Computed values

At the vdW-DF-cx level, Cd on the Au site in FrKAu4P2 [I-4m2] (substitution level 1/16) (remark: doubtful: it includes the strain energy of another functional's geometry) shows a substitution energy of 1.10 eV.
At the optB88-vdW level, In on the Ge site (site 7 of 9) in Sn2Ge9Si [P3m1] (substitution level 1/36) (remark: doubtful: it includes the strain energy of another functional's geometry) shows a substitution energy of 0.58 eV.
At the HSE06 level, Ni on the Zn site (site 1 of 4) in ordered Mg0.125Zn0.875O [C2/m] (substitution level 1/21) shows a substitution energy of -0.12 eV.
At the PET-OMat-S (machine-learned potential) level, Sn on the Hf site in 1T-HfTe2 [P-3m1] (substitution level 1/9) (remark: doubtful: it includes the strain energy of another functional's geometry) shows a substitution energy of 2.36 eV.
According to SevenNet-0 (machine-learned potential), Br on the Se site in ordered GeSe0.25Te0.75 [Cm] (substitution level 1/4) has a substitution energy of -0.09 eV.
According to r2SCAN, Au on the Cu site in Ti2CuAl3 [P3m1] (substitution level 1/4) has a substitution energy of -0.81 eV.
At the rVV10 level, Sb on the Bi site in tetradymite (Bi2Te2S) (substitution level 1/14) shows a substitution energy of 0.29 eV.
According to PBEsol, Re on the Fe site in Heusler FeCo2Ge (substitution level 1/8) has a substitution energy of 1.59 eV.